Computed values

crystal; space group; case; functional; remark; result
Ti2TaNi; P4/mmm; -; r²SCAN; -; "density of states within about 0.2 eV of the Fermi level 0.822 states/eV per atom; mean Fermi velocity 2.731 10⁵ m/s"
TiRhAs (titanium rhodium arsenide); #189; (101̄0) surface, thickness t = 5.6 Å; HSE06; -; density of states within about 0.2 eV of the Fermi level 0.807 states/eV per atom
InAu₂SbBi₂; -; (112̄0)-oriented slab, around 9 Å in thickness, indices relative to the ordered structure's axes, outermost In exchanged for Ag; HSE06; -; density of states within about 0.2 eV of the Fermi level 0.335 states/eV per atom
intermetallic SrPdNiAl₅; #44; -; PBEsol; -; "density of states within about 0.2 eV of the Fermi level 0.336 states/eV per atom; shear modulus (Hill average) 50.93 GPa; Young's modulus (Hill average) 127.0 GPa; Poisson's ratio (Hill average) 0.247; longitudinal speed of sound in a polycrystal 5.804 km/s; transverse speed of sound in a polycrystal 3.365 km/s"
intermetallic Au₉Sn; #12; -; PBEsol; -; density of states within about 0.2 eV of the Fermi level 0.300 states/eV per atom
intermetallic ScPd(110) surface; #63; thickness t = 9.4 Å; MS-PBEl; -; density of states within about 0.2 eV of the Fermi level 0.804 states/eV per atom
intermetallic Cr₃Rh₄(100) surface; #139; thickness t = 6.6 Å; r2SCAN+rVV10; doubtful: the cells may be in different spin or electronic states, so their differences needn't come from the stated change; density of states within about 0.2 eV of the Fermi level 1.103 states/eV per atom
TiVC₂ (titanium vanadium carbide); -; (112̄0)-oriented slab, around 7 Å in thickness, indices relative to the ordered structure's axes, outermost V exchanged for Ta; r²SCAN; -; density of states within about 0.2 eV of the Fermi level 0.410 states/eV per atom
Au₃Sb₂ (gold antimonide); #72; (010) surface, thickness t = 22.7 Å; LDA; -; density of states within about 0.2 eV of the Fermi level 0.441 states/eV per atom
intermetallic TaAl₆; -; (101)-oriented slab, t_film ≈ 8 Å, surface ∥ parent {771}_cubic, outermost Al → In; HSE06; -; density of states within about 0.2 eV of the Fermi level 0.457 states/eV per atom
intermetallic Ir₂CoNi(100) surface; #119; thickness t = 7.2 Å; PBEsol; -; "density of states within about 0.2 eV of the Fermi level 1.582 states/eV per atom; spin polarisation near the Fermi level -29.28 %; largest spin moment on one atom 1.667 μB"
Y3Al; Pm-3m; (111) surface, 10.9 Å film; r²SCAN; -; density of states within about 0.2 eV of the Fermi level 1.283 states/eV per atom
PtCoGe (platinum cobalt germanide); #156; (112̄0) surface, thickness t = 8.1 Å; HSE12s; -; "density of states within about 0.2 eV of the Fermi level 0.304 states/eV per atom; spin polarisation near the Fermi level -22.79 %; largest spin moment on one atom 2.440 μB"
Nb3VN4; P3m1; -; r2SCAN+SOC; -; density of states within about 0.2 eV of the Fermi level 0.374 states/eV per atom
L12 Co₃Ta; -; -; r²SCAN; -; "density of states within about 0.2 eV of the Fermi level 0.701 states/eV per atom; mean Fermi velocity 3.035 10⁵ m/s"
intermetallic NiAu₄Zn₃(110) surface; #123; thickness t = 4.4 Å; AM05; doubtful; density of states within about 0.2 eV of the Fermi level 0.453 states/eV per atom